Computed values

r2SCAN+rVV10 predicts that the band of the O-H stretch of OH bonded to Si (the higher in wavenumber of 2 such; one mode per cell) at the reacting site after the step Zn-O-H* + HfCl4 → Zn-O-HfCl3* + HCl (earlier: ZnMe2 binds at O-H and loses Me as CH4, then H2O replaces the grafted group's Me with OH, releasing CH4) on SiO2(101) (α-cristobalite, 4.9 single silanols/nm²) (cell area 1.6 nm²) (remark: not checked against measurements; the product may have lower forms) has an IR band intensity per simulation cell (electric field along the surface normal) of 43 km/mol.
r2SCAN+rVV10 predicts that the band of the antisymmetric C-H stretch of CH3 bonded to C (4 modes per cell) at the reacting site after the step Si-H* + Hf(MeCp)2Me(OMe) → Si-Hf(MeCp)2(OMe)* + CH4 on H/Si(100)-(2×1) at 1 ML coverage (one H on each dimerized Si) (cell area 1.2 nm²) (remark: not checked against measurements; the product may have lower forms) has an IR band intensity per simulation cell (electric field along the surface normal) of 6.8 km/mol.